formula  space group  case  theory  lowest optical phonon at the zone centre (negative if imaginary) [cm⁻¹]
ZrHfSe2Te2  P2/m  -  rev-vdW-DF2  59.38
Pb3Zn2Se2Te3  R3m  -  PET-OMat-S (machine-learned potential)  -29.76
HgZn4SSe4  R3m  -  PET-MAD-S 1.6 (machine-learned potential)  23.31
LiAgSO4  I-4  -  MACE-MPA-0 (machine-learned potential)  68.66
AuAgCu2In2  P3m1  -  PET-OMat-S (machine-learned potential)  36.32
C48H20Cl4  P-1  P = 2 GPa  rVV10  44.71
Cd3Zn2Se3Te2  Cm  -  PET-OMat-S (machine-learned potential)  33.67
Ni2CuSn  Pmmn  -  PET-OMat-S (machine-learned potential)  74.13
CBrN  P4/nmm  at 1 GPa  r2SCAN+D3(BJ)  76.71
ordered AlAs0.25Sb0.75  R3m  -  DFT (PBEsol)  41.56
MgZrTe2  P63/mmc  -  SOGGA11  50.86
Sr3NiO  Pm-3m  -  PET-OMat-S (machine-learned potential)  70.05